Calculated properties

* Na2AlGaS4 (I-42m): WC shear modulus (Hill average) 18.95 GPa, Young's modulus (Hill average) 48.56 GPa, elastic constant C11 50.38 GPa, elastic constant C12 31.57 GPa, elastic constant C13 11.50 GPa
* TiAl2SrO6 (R-3): rigid-ion Morse (force field) shear modulus (Hill average) 50.18 GPa, Young's modulus (Hill average) 129.6 GPa, elastic constant C11 283.0 GPa, elastic constant C12 109.0 GPa, elastic constant C13 43.69 GPa, elastic constant C33 107.9 GPa
* Ta3Ga2B2 (Immm): PET-OMAD-S (machine-learned potential) shear modulus (Hill average) 105.7 GPa, Young's modulus (Hill average) 271.5 GPa, highest zone-centre vibration of the computed cell 831.4 cm⁻¹, Poisson's ratio (Hill average) 0.284, longitudinal speed of sound in a polycrystal 5.221 km/s, transverse speed of sound in a polycrystal 2.868 km/s
* Li3Ag3In2Al4Se12 (I-4): MACE-MPA-0 (machine-learned potential) shear modulus (Hill average) 16.05 GPa, Young's modulus (Hill average) 42.31 GPa, elastic constant C11 53.05 GPa, elastic constant C12 30.06 GPa, elastic constant C13 33.05 GPa, elastic constant C33 50.56 GPa
* Pd6HfSn (Fm-3m): PET-OMAD-S (machine-learned potential) shear modulus (Hill average) 78.83 GPa, Young's modulus (Hill average) 204.3 GPa, highest zone-centre vibration of the computed cell 207.6 cm⁻¹, energy of mixing from Pd3Sn and Pd3Hf in the Pm-3m structure 25.03 meV/atom, Poisson's ratio (Hill average) 0.296, longitudinal speed of sound in a polycrystal 4.655 km/s
* AlRuNb4C2 (P-6m2): PET-OMat-S (machine-learned potential) shear modulus (Hill average) 95.31 GPa, Young's modulus (Hill average) 245.9 GPa, elastic constant C11 337.8 GPa, elastic constant C12 114.5 GPa, elastic constant C13 132.7 GPa, elastic constant C33 320.8 GPa
* Cs2HgSnS4 (C2): PET-OMat-S (machine-learned potential) shear modulus (Hill average) 6.36 GPa, Young's modulus (Hill average) 17.14 GPa, Poisson's ratio (Hill average) 0.347, longitudinal speed of sound in a polycrystal 2.505 km/s, transverse speed of sound in a polycrystal 1.212 km/s, elastic Debye temperature 124.9 K
* Ga2BaTe4 (P4/nbm): HISS shear modulus (Hill average) 14.02 GPa, Young's modulus (Hill average) 35.15 GPa, elastic constant C11 37.37 GPa, elastic constant C12 14.92 GPa, elastic constant C13 12.79 GPa, elastic constant C33 62.01 GPa
* RuTa2 (I4/mmm): PET-OMAD-S (machine-learned potential) shear modulus (Hill average) 70.89 GPa, Young's modulus (Hill average) 192.9 GPa, elastic constant C11 296.4 GPa, elastic constant C12 224.8 GPa, elastic constant C13 183.5 GPa, elastic constant C33 300.7 GPa
* Ru2TbB2 (I4/mmm): MACE-MPA-0 (machine-learned potential) shear modulus (Hill average) 50.82 GPa, Young's modulus (Hill average) 126.5 GPa, elastic constant C11 210.8 GPa, elastic constant C12 24.58 GPa, elastic constant C13 28.78 GPa, elastic constant C33 162.3 GPa
* Ir2CuZn5 (I4/mmm): DFT (PBEsol) shear modulus (Hill average) 67.98 GPa, Young's modulus (Hill average) 181.1 GPa, elastic constant C11 295.9 GPa, elastic constant C12 91.30 GPa, elastic constant C13 150.0 GPa, elastic constant C33 240.4 GPa
* CsK3Ag2Sb2 (Pm): DFT (PBEsol) shear modulus (Hill average) 8.16 GPa, Young's modulus (Hill average) 21.31 GPa, highest zone-centre vibration of the computed cell 195.7 cm⁻¹, energy of mixing from K2AgSb and Cs2AgSb in the Cmcm structure 11.32 meV/atom, Poisson's ratio (Hill average) 0.305, longitudinal speed of sound in a polycrystal 2.631 km/s
* VPtAl2 (P4/mmm): PET-MAD-S 1.6 (machine-learned potential) shear modulus (Hill average) 84.69 GPa, Young's modulus (Hill average) 218.6 GPa, elastic constant C11 275.7 GPa, elastic constant C12 147.0 GPa, elastic constant C13 113.3 GPa, elastic constant C33 269.7 GPa
* Ga2CdGeO6 (P-3m1): rVV10 shear modulus (Hill average) 37.93 GPa, Young's modulus (Hill average) 99.34 GPa, elastic constant C11 200.9 GPa, elastic constant C12 103.5 GPa, elastic constant C13 51.99 GPa, elastic constant C33 80.30 GPa
* Ga4In2PAs5 (Pmm2): DFT (PBEsol) shear modulus (Hill average) 37.65 GPa, Young's modulus (Hill average) 94.98 GPa, Poisson's ratio (Hill average) 0.262, Vickers hardness (empirical estimate) 5.685 GPa, longitudinal speed of sound in a polycrystal 4.694 km/s, transverse speed of sound in a polycrystal 2.668 km/s
* Al3InP4 (Cm): DFT (PBEsol) shear modulus (Hill average) 40.51 GPa, Young's modulus (Hill average) 104.2 GPa, highest zone-centre vibration of the computed cell 432.8 cm⁻¹, energy of mixing from InP and AlP in the P63mc structure 13.94 meV/atom, Poisson's ratio (Hill average) 0.286, Vickers hardness (empirical estimate) 6.117 GPa
* Nb2TaSb3 (I4_1md): MACE-MPA-0 (machine-learned potential) shear modulus (Hill average) 68.87 GPa, Young's modulus (Hill average) 178.9 GPa, elastic constant C11 218.8 GPa, elastic constant C12 150.3 GPa, elastic constant C13 105.8 GPa, elastic constant C33 191.0 GPa
* Hg4STe3 (R3m): DFT (PBEsol) shear modulus (Hill average) 13.60 GPa, Young's modulus (Hill average) 37.01 GPa, elastic constant C11 66.76 GPa, elastic constant C12 33.95 GPa, elastic constant C13 30.98 GPa, elastic constant C33 73.88 GPa
* Cu2VZrGe4 (P4mm): PET-OMAD-S (machine-learned potential) shear modulus (Hill average) 69.72 GPa, Young's modulus (Hill average) 177.0 GPa, elastic constant C11 200.9 GPa, elastic constant C12 110.5 GPa, elastic constant C13 88.09 GPa, elastic constant C33 181.4 GPa
* RuOsAs4 (P2/m): DFT (PBEsol) shear modulus (Hill average) 121.1 GPa, Young's modulus (Hill average) 296.0 GPa, Poisson's ratio (Hill average) 0.222, longitudinal speed of sound in a polycrystal 5.887 km/s, transverse speed of sound in a polycrystal 3.520 km/s
* GaNiLa2C (P4/mmm): hybrid DFT (HSE06) shear modulus (Hill average) 37.40 GPa, Young's modulus (Hill average) 97.87 GPa, elastic constant C11 137.8 GPa, elastic constant C12 48.98 GPa, elastic constant C13 44.81 GPa, elastic constant C33 229.6 GPa
* ZnLuLaCa (I4/mmm): PET-OMat-S (machine-learned potential) shear modulus (Hill average) 18.71 GPa, Young's modulus (Hill average) 46.62 GPa, elastic constant C11 60.32 GPa, elastic constant C12 17.78 GPa, elastic constant C13 20.04 GPa, elastic constant C33 41.86 GPa
* Cu4Na2K2TeSe3 (Cm): PET-OMAD-S+D3(BJ) (machine-learned potential) shear modulus (Hill average) 28.38 GPa, Young's modulus (Hill average) 70.39 GPa, highest zone-centre vibration of the computed cell 255.3 cm⁻¹, energy of mixing from KNaCu2Te2 and KNaCu2Se2 in the P-3m1 structure 11.30 meV/atom, Poisson's ratio (Hill average) 0.240, longitudinal speed of sound in a polycrystal 4.102 km/s
* Zn3MgSTe3 (Amm2): PET-OMat-S (machine-learned potential) shear modulus (Hill average) 17.90 GPa, Young's modulus (Hill average) 47.03 GPa, Poisson's ratio (Hill average) 0.314, longitudinal speed of sound in a polycrystal 3.765 km/s, transverse speed of sound in a polycrystal 1.962 km/s, elastic Debye temperature 214.3 K